Simulation summary

At the r²SCAN on HSE06 geometries level, an yttrium-for-zirconium substitution in zircon-type ZrSiO4 (charge 0, spin 1/2, about C1 symmetry, nucleus: O with 1 Si at 1.66 Å and 2 Zr at 2.22 to 2.29 Å, 2.32 Å from the atom with the most spin) (remark: the defect's images may have set the spin's place; in a test radical the isotropic part was over 25% off the all-electron value) shows a ¹⁷O isotropic hyperfine coupling constant of -58.6 MHz and an anisotropic ¹⁷O hyperfine coupling constant b (A∥ = a + 2b) of -52.3 MHz.
At the DD-PBE0 on HSE06 geometries level, a sulfur-for-oxygen substitution neighboring a scandium-for-hafnium substitution in monoclinic HfO2 (space group P2_1/c) (charge 0, spin 1/2, on the O site with 3 Hf at a mean 2.08 Å, about C1 symmetry, nucleus: O with 2 Hf at 2.04 to 2.07 Å and 1 Sc at 2.25 Å, 2.35 Å from the atom with the most spin) (remark: this charge is never the stable one) shows a ¹⁷O isotropic hyperfine coupling constant of -55.2 MHz, an anisotropic ¹⁷O hyperfine coupling constant b (A∥ = a + 2b) of -45.9 MHz, a quadrupolar coupling constant χ of oxygen-17 of -3.54 MHz and an atomic spin population (Voronoi partitioning) of 0.276 electrons.
According to HSE06, a gallium-for-silicon substitution neighboring a sulfur-for-oxygen substitution in alpha-quartz SiO2 (charge +2, spin 1/2, about C1 symmetry, nucleus: O with 1 Si at 1.62 Å and 1 Ga at 1.75 Å, 2.78 Å from the atom with the most spin) has a ¹⁷O isotropic hyperfine coupling constant of -19.4 MHz, an anisotropic ¹⁷O hyperfine coupling constant b (A∥ = a + 2b) of -6.30 MHz, a quadrupolar coupling constant χ of oxygen-17 of -6.00 MHz, an EFG asymmetry parameter η of 0.23, an atomic spin population (Voronoi partitioning) of 0.041 electrons and a s-orbital spin population in the atom's PAW sphere of 0.002 electrons.
At the PBEsol on HSE06 geometries level, a magnesium-for-aluminum substitution neighboring a nitrogen-for-oxygen substitution in α-Al2O3 (charge +1, spin 1/2, about C1 symmetry, nucleus: O with 1 N at 1.42 Å, 1 Mg at 1.95 Å and 2 Al at 1.97 to 2.15 Å, 1.42 Å from the atom with the most spin) shows a ¹⁷O isotropic hyperfine coupling constant of -3.93 MHz, an anisotropic ¹⁷O hyperfine coupling constant b (A∥ = a + 2b) of -19.5 MHz, a quadrupolar coupling constant χ of oxygen-17 of -12.6 MHz and an atomic spin population (Voronoi partitioning) of 0.104 electrons.
According to DD-PBE0 on HSE06 geometries, a gallium-for-zirconium substitution neighboring an oxygen-site vacancy in monoclinic ZrO2 (charge +2, spin 1/2, on the O site with 3 Zr at a mean 2.09 Å, about C1 symmetry, nucleus: O with 1 Ga at 1.92 Å and 2 Zr at 2.07 to 2.20 Å, 2.57 Å from the atom with the most spin) has a ¹⁷O isotropic hyperfine coupling constant of -15.8 MHz, an anisotropic ¹⁷O hyperfine coupling constant b (A∥ = a + 2b) of -13.2 MHz, a quadrupolar coupling constant χ of oxygen-17 of -3.40 MHz and an atomic spin population (Voronoi partitioning) of 0.076 electrons.
According to PBEsol on HSE06 geometries, a lanthanum-for-hafnium substitution neighboring a lanthanum-for-hafnium substitution in hafnon (HfSiO4) (charge -1, spin 1/2, about C2h symmetry, nucleus: O with 1 Si at 1.62 Å and 2 Hf at 2.06 to 2.33 Å, 6.27 Å from the atom with the most spin, mean of 2 alike) has a ¹⁷O isotropic hyperfine coupling constant of -2.60 MHz, an anisotropic ¹⁷O hyperfine coupling constant b (A∥ = a + 2b) of -4.61 MHz, a quadrupolar coupling constant χ of oxygen-17 of -2.46 MHz and an atomic spin population (Voronoi partitioning) of 0.029 electrons.
According to PBEsol on HSE06 geometries, a gallium-for-hafnium substitution neighboring an yttrium-for-zirconium substitution in ordered Hf0.5Zr0.5O2 (space group Pc) (polar orthorhombic phase, Hf and Zr in alternate (001) planes, charge -1, spin 1/2, about C1 symmetry, nucleus: O with 1 Ga at 2.00 Å, 1 Hf at 2.29 Å and 1 Y at 2.42 Å, with the most spin) (remark: this charge is never the stable one) has a ¹⁷O isotropic hyperfine coupling constant of -26.3 MHz, an anisotropic ¹⁷O hyperfine coupling constant b (A∥ = a + 2b) of -87.9 MHz, a quadrupolar coupling constant χ of oxygen-17 of -8.31 MHz and an atomic spin population (Voronoi partitioning) of 0.588 electrons.
According to r²SCAN on HSE06 geometries, a nitrogen-for-oxygen substitution neighboring a hydrogen interstitial in rock-salt MgO (charge -1, spin 1/2, about Cs symmetry, nucleus: O with 1 H at 1.91 Å and 6 Mg at 2.02 to 2.26 Å, 1.91 Å from the atom with the most spin, mean of 2 alike) (remark: this charge is never the stable one; in a test radical the isotropic part was over 25% off the all-electron value) has a ¹⁷O isotropic hyperfine coupling constant of -96.9 MHz and an anisotropic ¹⁷O hyperfine coupling constant b (A∥ = a + 2b) of -21.1 MHz.
At the DD-PBE0 on HSE06 geometries level, an aluminum-for-germanium substitution neighboring a fluorine-for-oxygen substitution in α-quartz GeO2 (space group P3_121) (charge -1, spin 1/2, about C1 symmetry, nucleus: O with 2 Ge at 1.73 to 1.79 Å, 1.79 Å from the atom with the most spin, the higher in isotropic coupling's size of 2 such) (remark: this charge is never the stable one) shows a ¹⁷O isotropic hyperfine coupling constant of -102 MHz, an anisotropic ¹⁷O hyperfine coupling constant b (A∥ = a + 2b) of -22.6 MHz, a quadrupolar coupling constant χ of oxygen-17 of -6.65 MHz and an atomic spin population (Voronoi partitioning) of 0.135 electrons.
At the PBEsol on HSE06 geometries level, a calcium-for-gallium substitution in β-Ga2O3 (charge +1, spin 1, on the Ga site with 6 O at a mean 2.00 Å, about C1 symmetry, nucleus: O with 2 Ga at 1.88 Å and 1 Ca at 2.24 Å, 3.45 Å from the atom with the most spin) shows a ¹⁷O isotropic hyperfine coupling constant of -23.2 MHz, an anisotropic ¹⁷O hyperfine coupling constant b (A∥ = a + 2b) of -34.7 MHz, a quadrupolar coupling constant χ of oxygen-17 of -4.62 MHz and an atomic spin population (Voronoi partitioning) of 0.449 electrons.
At the r²SCAN on HSE06 geometries level, a gallium-for-titanium substitution neighboring an oxygen-site vacancy in rutile (TiO2) (charge 0, spin 1/2, about C1 symmetry, nucleus: O with 3 Ti at 1.84 to 2.02 Å, 2.02 Å from the atom with the most spin) (remark: the defect's images may have set the spin's place; in a test radical the isotropic part was over 25% off the all-electron value) shows a ¹⁷O isotropic hyperfine coupling constant of 4.02 MHz and an anisotropic ¹⁷O hyperfine coupling constant b (A∥ = a + 2b) of -2.16 MHz.
According to HSE06, a nitrogen-for-oxygen substitution in bixbyite In2O3 (space group Ia-3) (charge +2, spin 1/2, about C1 symmetry, nucleus: O with 1 N at 1.39 Å and 2 In at 2.21 to 2.48 Å, 1.39 Å from the atom with the most spin) has a ¹⁷O isotropic hyperfine coupling constant of -26.6 MHz, an anisotropic ¹⁷O hyperfine coupling constant b (A∥ = a + 2b) of -46.7 MHz, a quadrupolar coupling constant χ of oxygen-17 of -10.8 MHz, an EFG asymmetry parameter η of 0.89, an atomic spin population (Voronoi partitioning) of 0.256 electrons and a s-orbital spin population in the atom's PAW sphere of 0.005 electrons.
According to DD-PBE0 on HSE06 geometries, a carbon-for-nitrogen substitution neighboring nitrogen on the oxygen site in sinoite (Si2N2O) (charge -1, spin 1/2, about C1 symmetry, nucleus: O with 2 Si at 1.62 to 1.63 Å, 2.81 Å from the atom with the most spin) has a ¹⁷O isotropic hyperfine coupling constant of -7.13 MHz, an anisotropic ¹⁷O hyperfine coupling constant b (A∥ = a + 2b) of -3.27 MHz, a quadrupolar coupling constant χ of oxygen-17 of -5.11 MHz and an atomic spin population (Voronoi partitioning) of 0.020 electrons.
At the HSE06 level, O on P's site next to interstitial H in zinc-blende GaP (space group F-43m) (charge +1, spin 1/2, about Cs symmetry, nucleus: O with 1 H at 0.99 Å and 2 Ga at 2.03 to 2.04 Å, part of the defect, 3.17 Å from the atom with the most spin) (remark: this charge is never the stable one) shows a ¹⁷O isotropic hyperfine coupling constant of -120 MHz, an anisotropic ¹⁷O hyperfine coupling constant b (A∥ = a + 2b) of -11.3 MHz, a quadrupolar coupling constant χ of oxygen-17 of 5.85 MHz, an EFG asymmetry parameter η of 0.49, an atomic spin population (Voronoi partitioning) of 0.071 electrons and a s-orbital spin population in the atom's PAW sphere of 0.013 electrons.
At the r²SCAN on HSE06 geometries level, a germanium-for-lanthanum substitution neighboring a lanthanum-site vacancy in hexagonal La2O3 (space group P-3m1) (charge -1, spin 1/2, about C1 symmetry, nucleus: O with 5 La at 2.59 to 2.88 Å and 3 O at 2.66 to 2.97 Å, with the most spin) (remark: this charge is never the stable one; in a test radical the isotropic part was over 25% off the all-electron value) shows a ¹⁷O isotropic hyperfine coupling constant of -90.9 MHz and an anisotropic ¹⁷O hyperfine coupling constant b (A∥ = a + 2b) of -114 MHz.